{"formula": "electron-attachment-induced cleavage of vapor-phase RhBr4 into neutral RhBr3 and the atomic bromine anion", "xc": "CCSD(T)//ωB97X-D3(BJ)", "remark": "not checked against measurements; a ground state's spin is unsure", "0 K thermochemical threshold energy [eV]": -1.64}
{"formula": "gas-phase dissociative electron attachment e⁻ + TeMe(SiH3) → Te(SiH3)⁻ + CH3", "xc": "B2GP-PLYP-D3(BJ)//ωB97X-D3(BJ)", "remark": "not checked against measurements", "0 K thermochemical threshold energy [eV]": -0.16}
{"formula": "gas-phase dissociative ionization e⁻ + MeOH → CH3 + OH⁺ + 2 e⁻", "case": "parent molecule: methanol", "xc": "PBE0-D3(BJ)//ωB97X-D3(BJ)", "0 K thermochemical threshold energy [eV]": 16.76}
{"formula": "gas-phase ion-pair formation e⁻ + iPr → C3H6⁺ + H⁻ + e⁻", "case": "parent molecule: isopropyl radical", "xc": "PBE0-D3(BJ)//ωB97X-D3(BJ)", "remark": "not checked against measurements", "0 K thermochemical threshold energy [eV]": 10.45}
{"formula": "gas-phase dissociative electron attachment e⁻ + In(NEtMe)3 → In(NEtMe)2⁻ + NEtMe", "xc": "PBE0-D3(BJ)//ωB97X-D3(BJ)", "remark": "not checked against measurements", "0 K thermochemical threshold energy [eV]": 0.27}
{"formula": "dissociative attachment process e + TiCl3Br → Cl + TiCl2Br⁻ in the gas phase", "xc": "B2GP-PLYP-D3(BJ)//ωB97X-D3(BJ)", "remark": "not checked against measurements", "0 K thermochemical threshold energy [eV]": 1.98}
{"formula": "reaction CoO(OH)2(g) + e⁻ → CoO(OH)⁺(g) + OH(g) + 2e⁻", "xc": "r2SCAN-D4//ωB97X-D3(BJ)", "remark": "not checked against measurements; a ground state's spin is unsure", "0 K thermochemical threshold energy [eV]": 13.11}
{"formula": "gas-phase dissociative ionization e⁻ + MoCl3(PMe3)2 → MoCl2(PMe3)2 + Cl⁺ + 2 e⁻", "xc": "ωB97M-V//ωB97X-D3(BJ)", "remark": "not checked against measurements; a ground state's spin is unsure", "0 K thermochemical threshold energy [eV]": 16.58}
{"formula": "the gas-phase dissociative electron attachment e⁻ + VMe2 → VMe + CH3⁻", "xc": "B2GP-PLYP-D3(BJ)//ωB97X-D3(BJ)", "remark": "not checked against measurements", "0 K thermochemical threshold energy [eV]": 2.44}
{"formula": "gas-phase DEA reaction e⁻ + IrH → Ir + H⁻", "xc": "PBE0-D3(BJ)//ωB97X-D3(BJ)", "remark": "not checked against measurements; includes a large, rough spin-orbit shift", "0 K thermochemical threshold energy [eV]": 2.38}
{"formula": "gas-phase dissociative ionization e⁻ + Rh(hfac)(CO) → Rh(hfac)⁺ + CO + 2 e⁻", "case": "hfac: hexafluoroacetylacetonato", "xc": "PBE0-D3(BJ)//ωB97X-D3(BJ)", "remark": "not checked against measurements", "0 K thermochemical threshold energy [eV]": 10.23}
{"formula": "process SnHBr(g) + e⁻ → SnH(g) + Br⁺(g) + 2e⁻", "xc": "CCSD(T)//ωB97X-D3(BJ)", "remark": "not checked against measurements", "0 K thermochemical threshold energy [eV]": 14.94}
{"formula": "dissociative ionization of gaseous MoO2HCl by electron impact to give rearranged MoO2H⁺, neutral Cl and 2 outgoing electrons", "xc": "r2SCAN-D4//ωB97X-D3(BJ)", "remark": "not checked against measurements", "0 K thermochemical threshold energy [eV]": 12.91}
{"formula": "gas-phase dissociative ionization e⁻ + CH2(SiMe3)2 → (CH3)2SiCH2Si(CH3)3⁺ (rearranged) + CH3 + 2 e⁻", "case": "parent molecule: bis(trimethylsilyl)methane", "xc": "r2SCAN-D4//ωB97X-D3(BJ)", "remark": "not checked against measurements", "0 K thermochemical threshold energy [eV]": 9.33}
{"formula": "dissociative attachment process e + SeOF4 → F + SeOF3⁻ in the gas phase", "xc": "r2SCAN-D4//ωB97X-D3(BJ)", "remark": "not checked against measurements", "0 K thermochemical threshold energy [eV]": -1.93}
{"formula": "F atom elimination upon electron attachment to isolated TaF5(AsH3) yielding TaF4(AsH3)⁻ as fragments held weakly together", "xc": "PBE0-D3(BJ)//ωB97X-D3(BJ)", "remark": "not checked against measurements", "0 K thermochemical threshold energy [eV]": 4.43}